Computed values

Formula  Space group  Case  Functional  Result
Ce6MgSn  No. 123  -  PBEsol  theoretical density 7.937 g/cm^3; average nearest-neighbor distance 3.299 Å; lattice parameter a 4.691 Å; c lattice constant 9.355 Å; average bond length from Ce to its 12 closest atoms 3.314 Å
Nb2Te  No. 129  -  TASK  density of electronic states g(E) within roughly 0.4 eV on either side of the Fermi level 0.565 states/eV per atom
Ga2AlBAs4  P-42m  Ge substituting for Al, 1 in 8  HSE06  calculated largest E_g near the Fermi energy 1.134 eV; calculated energy separation between the highest filled and lowest empty states 0.000 eV
Co3Y  No. 12  neutral vacant cobalt site (site 1 of 3), supercell size: 36 atoms  HSE06  net spin magnetisation per cell 38.06 Bohr magnetons; largest on-site spin moment 1.918 Bohr magnetons